Computed values

When the reaction Si-N + NH3 → Si-NH2 + H-N of one molecule with one Si-N bond in SiBCN glass (H atomic fraction 8%, model stoichiometry Si28B24N54C8H10) (at one 1.71 Å bond picked for a low transition state, with the attacked Si bonded to 2 N and 1 C, and the leaving N to 3 Si at angles of 112° and 114° to the bond) is calculated with r2SCAN+rVV10 (remark: not checked against measurements; the glass is a bond-switching model; this glass's gap and easiest reactions may be those of defects), the initial-state energy (molecule next to the bond) referenced to the free gas and the bare glass is -1.88 eV. We ran PBE0-D3(BJ) on r2SCAN+rVV10 geometries on the reaction Si-H + CH3OH → Si-OCH3 + H2 of one molecule with one Si-H bond in amorphous hydrogenated silicon nitride (SiN:H) with 20 atomic percent hydrogen (simulation cell Si44N62H26) (at one 1.48 Å bond picked as typical, with the attacked Si bonded to 1 H and 3 N, and the leaving H to 1 Si) (remark: not checked against measurements; the glass is a bond-switching model) and found that its initial-state energy (molecule next to the bond) referenced to the free gas and the bare glass is -0.07 eV. When the reaction Nb-O + H2O → Nb-OH + H-O of one molecule with one Nb-O bond in vitreous Nb2O5 (at one 1.91 Å bond picked as typical, with the attacked Nb bonded to 5 O, and the leaving O to 2 Nb at an angle of 151° to the bond) is calculated with rev-vdW-DF2 on r2SCAN+rVV10 geometries (remark: not checked against measurements; a learned potential made the glass; other bonds change too; the search is unsure in glasses with a metal), the initial-state energy (molecule next to the bond) referenced to the free gas and the bare glass is -0.97 eV. We ran r2SCAN on r2SCAN+rVV10 geometries on the reaction Si-O + HF → Si-F + H-O of one molecule with one Si-O bond in SiO2 in a low-density amorphous state (at one 1.62 Å bond picked as typical, with the attacked Si bonded to 4 O, and the leaving O to 2 Si at an angle of 125° to the bond) (remark: not checked against measurements; the glass is a bond-switching model) and found that its initial-state energy (molecule next to the bond) referenced to the free gas and the bare glass is -0.01 eV.